First-principles data

Compound  Space group  Functional  Result
Li2BaAs2  I4/mmm, no. 139  r2SCAN meta-GGA  electron DOS mass m_de 0.78 m₀; conduction band effective density of states N_c at 300 K 1.7e+19 per cm³; spacing of the two lowest CBs 3.95 eV; hole eff. mass 0.47 m₀; valence-band density-of-states effective mass 1.6 m₀; VB effective density of states at 300 K 5e+19 per cm³
Bi2CoO3(SO4)  Pbcm, no. 57  r²SCAN+U+rVV10  electron DOS mass m_de 1.5 m₀; conduction band effective density of states N_c at 300 K 4.5e+19 per cm³; separation between the lowest conduction band and the next one of the same spin 0.12 eV; hole eff. mass 5.6 m₀; valence-band density-of-states effective mass 8.5 m₀; VB effective density of states at 300 K 6.2e+20 per cm³
K2Pu3O8(TeO3)2  P-1, no. 2  r2SCAN meta-GGA  electron DOS mass m_de 14 m₀; conduction band effective density of states N_c at 300 K 1.3e+21 per cm³; separation between the lowest conduction band and the next one of the same spin 0.00 eV; separation between the spin-up and spin-down conduction band minima 0.38 eV; hole eff. mass 4.7 m₀; valence-band density-of-states effective mass 6.2 m₀
Ag2AsOF5  Imm2, no. 44  r2SCAN meta-GGA  electron DOS mass m_de 0.54 m₀; conduction band effective density of states N_c at 300 K 1e+19 per cm³; spacing of the two lowest CBs 3.38 eV; hole eff. mass 20 m₀; valence-band density-of-states effective mass 24 m₀; VB effective density of states at 300 K 3e+21 per cm³
Cs3RbCd2Ge2  Pm, no. 6  r2SCAN meta-GGA  electron DOS mass m_de 0.55 m₀; conduction band effective density of states N_c at 300 K 1e+19 per cm³; spacing of the two lowest CBs 0.34 eV; hole eff. mass 1.5 m₀; valence-band density-of-states effective mass 1.6 m₀; VB effective density of states at 300 K 5.2e+19 per cm³
LaPrNd2O4Se3  Amm2, no. 38  r2SCAN meta-GGA  electron DOS mass m_de 0.70 m₀; conduction band effective density of states N_c at 300 K 1.5e+19 per cm³; spacing of the two lowest CBs 1.40 eV; hole eff. mass 0.56 m₀; valence-band density-of-states effective mass 2.0 m₀; VB effective density of states at 300 K 6.9e+19 per cm³
CsK2Ag3Bi2  R-3m, no. 166  r²SCAN+rVV10  electron DOS mass m_de 0.28 m₀; conduction band effective density of states N_c at 300 K 3.8e+18 per cm³; spacing of the two lowest CBs 0.85 eV; hole eff. mass 0.58 m₀; valence-band density-of-states effective mass 4.2 m₀; VB effective density of states at 300 K 2.2e+20 per cm³
CaHPO4  P1  r2SCAN meta-GGA  electron DOS mass m_de 0.54 m₀; conduction band effective density of states N_c at 300 K 9.9e+18 per cm³; spacing of the two lowest CBs 1.18 eV; hole eff. mass 17 m₀; valence-band density-of-states effective mass 14 m₀; VB effective density of states at 300 K 1.4e+21 per cm³